DFT results

Compound & Space group & Case & Method & Remark & E_form [eV] \\
\hline
PtRuGeSi & No. 4 & neutral vacancy on the Si sublattice (V_Si), supercell size: 32 atoms, reference: pure elements & DFT (PBE) & - & 1.12 \\
Al5Co2 & No. 194 & neutral Al on the Co site (Al_Co) (6-fold site), 28-atom supercell, Co-rich conditions & PET-OMat-S (machine-learned potential) & - & 3.94 \\
BiKS2 & No. 166 & neutral Ar in an interstitial position (Ar_i), supercell size: 28 atoms, reference: pure elements & MACE-MPA-0 (machine-learned potential) & - & 1.07 \\
CuMgP & No. 62 & neutral vacancy on the Mg sublattice (V_Mg), supercell size: 24 atoms, reference: pure elements & MACE-MPA-0 (machine-learned potential) & - & 1.32 \\
anti-rutile Ti2N & - & neutral O in an interstitial position (O_i), 24-atom supercell, N-rich conditions & DFT (PBE) & - & -3.94 \\
Co2Hf & No. 227 & neutral N in an interstitial position (N_i), 24-atom supercell, Hf-rich conditions & DFT (PBEsol) & doubtful & -0.15 \\
ZnHgSSe & No. 156 & neutral S on the Se site (S_Se) (next to 4 Zn), supercell size: 32 atoms, reference: pure elements & PET-MAD-S 1.6+D3(BJ) (machine-learned potential) & - & -0.28 \\
CsCl-type PdMn & - & neutral Mn on the Pd site (Mn_Pd), 32-atom supercell, Pd-rich conditions & MACE-MPA-0 (machine-learned potential) & - & 1.98 \\
Ti5W2HfC8 & No. 12 & neutral vacancy on the W sublattice (V_W), supercell size: 32 atoms, reference: pure elements & r2SCAN meta-GGA & - & 4.13 \\
Suzuki-type VLi6Cl8 & - & neutral vacancy on the Cl sublattice (v_Cl) (5-fold site), supercell size: 30 atoms, reference: pure elements & r2SCAN meta-GGA & - & 4.48 \\
Ti3VSi4 & No. 47 & neutral Si on the vanadium site (Si_V), supercell size: 32 atoms, reference: pure elements & r2SCAN meta-GGA & - & 1.19 \\
Cd7S5Te2 & R3m & neutral Cd vacancy (site 2 of 7), 42-atom cell, from the pure elements & DFT-LDA & - & 2.90 \\